DFT results

- Zn [P63/mmc], cleavage on the (11-20) plane, cut between atomic planes 1.30 Å apart: RPBE on rescaled r2SCAN geometries (remark: not checked against measurements) unrelaxed work of separation (both surfaces combined) 1.791 J m-2, critical stress σ$_{c}$ for rigid cleavage, estimated at the r²SCAN peak-stress opening 11.6 GPa
- titanium disilicide (TiSi$_{2}$) [Fddd], cleavage along the (111) plane, C54, lattice parameters b < a < c, cleaved between adjacent Si planes spaced 0.93 Å apart: PBEsol on rescaled r2SCAN geometries (remark: not checked against measurements; may be of another magnetic state) unrelaxed work of separation (both surfaces combined) 4.76 J m-2, critical stress σ$_{c}$ for rigid cleavage, estimated at the r²SCAN peak-stress opening 30.7 GPa
- zirconium disilicide (ZrSi$_{2}$) [Cmcm], cleavage along the (010) plane, C49-type, c < a < b, cut at a 1.53 Å plane spacing, symmetric Si termination: r2SCAN (remark: not checked against measurements) unrelaxed work of separation (both surfaces combined) 3.91 J m-2, critical cleavage stress σ$_{c}$ for rigid separation 29.2 GPa, separation δ at maximum traction 0.6 Å, rigid W$_{sep}$ per broken bond 0.55 eV
- hafnium monocarbide (HfC) [Fm-3m], cleavage along the (111) plane, complementary Hf- and C-terminated surfaces, initial interplanar distance 1.34 Å at the cleavage plane: r2SCAN (remark: not checked against measurements; r2SCAN probably overstates the clean faces' magnetism) unrelaxed work of separation (both surfaces combined) 11.48 J m-2, critical cleavage stress σ$_{c}$ for rigid separation 74.4 GPa, separation δ at maximum traction 0.68 Å, rigid W$_{sep}$ per broken bond 2.23 eV